Calculated properties

the reaction H2O* → OH* + H* on Ru(0001) precovered with 6.9 CH3 per nm², 1.02 nm² cell; r2SCAN+rVV10//rev-vdW-DF2 (remark: not checked against measurements); reaction energy with each species adsorbed separately: -0.23 eV
dissociation of H$_2$O* into OH* and H* on the Si-terminated HfSi(210) surface (lattice parameters b < c < a); RPBE//rev-vdW-DF2 (remark: not checked against measurements); reaction energy with each species adsorbed separately: -0.45 eV
amorphous InGaZnO$_4$ with 6.9×10¹⁴ OH/cm², reaction O-H* + O-ZnEt* → (O)2Zn* + C2H6 (later ligand exchange; following O-H* + ZnEt2 → O-ZnEt* + C2H6; the grafted Zn is bonded to two O of the surface), A = 1.16 nm² per surface cell; ωB97M-V//r2SCAN+rVV10 (remark: not checked against measurements; one patch of a glass that a learned potential made); reaction energy including product desorption, at the best site found: 0.74 eV
amorphous GeS2, reaction Ge-S + H2S → Ge-SH + H-S of one molecule with one Ge-S bond, at one 2.26 Å bond picked as typical, with the attacked Ge bonded to 4 S, and the leaving S to 2 Ge at an angle of 82° to the bond; PBE0-D3(BJ) on r2SCAN+rVV10 geometries (remark: the same calculation in r2SCAN+rVV10 missed its lab check on reaction energies; a learned potential made the glass); energy of reaction from the separated gas molecule and glass, negative when energetically favored: 0.03 eV